DFT results

| compound | symmetry | functional | real permittivity ε′ at 633 nm | imaginary relative permittivity (2nk) at 633 nm |
|---|---|---|---|---|
| HfTi2GaC | P4/mmm | DFT (r2SCAN) | 17 | 15 |
| TiNi4P2 | P42/mnm | DFT (r2SCAN) | -0.10 | 16 |